First-principles data

[MACE-MPA-0 (machine-learned potential)] HfCoPdSi2 in I-4m2: enthalpy of formation = -0.71 eV/atom
[PBEsol] cubic Ba2ZnReO6 in Fm-3m: enthalpy of formation = -2.25 eV/atom
[PBE] hexagonal La2O3 in P-3m1: enthalpy of formation = -3.40 eV/atom [lab value: formation enthalpy = -1790 kJ/mol (A-type hexagonal, 298 K)]
[PBE] ZnCo2Ge in Fm-3m (remark: doubtful: it includes the strain energy of another functional's geometry): enthalpy of formation = -0.11 eV/atom
[MS2] CaBiO3 in P21/c (remark: doubtful: it includes the strain energy of another functional's geometry): enthalpy of formation = -2.00 eV/atom
[LDA] TiMoSTe3 in P3m1: enthalpy of formation = -0.62 eV/atom
[WC] cubic GeHfO3 in Pm-3m: enthalpy of formation = -2.14 eV/atom
[MS2] orthorhombic ordered Na0.75Rb0.25F in Imma, Imma order with 50% unlike pairs (remark: doubtful: it includes the strain energy of another functional's geometry): enthalpy of formation = -2.48 eV/atom